DFT results

Formula & Symmetry & Method & Result \\
\hline
monoclinic Bi1 Mn1 Ni1 O6 Tl1 & Pc, no. 7 & r2SCAN+U & mass density 9.16 g/cm^3; E$_{hull}$ (compound itself excluded from the hull) 26 meV/atom \\
tetragonal Ag2 Be1 S4 Sn1 & I$\bar{4}$2m, no. 121 & r2SCAN meta-GGA & mass density 4.63 g/cm^3; E$_{hull}$ (compound itself excluded from the hull) 36 meV/atom; crystal binding energy relative to isolated atoms 3.59 eV/atom \\